Calculated properties

Task: estimate the DFT-LDA result for Hf2ZrSnSe8 in P3m1 (remark: doubtful: it includes the strain energy of another functional's geometry).
Answer: ΔH_f -1.07 eV atom⁻¹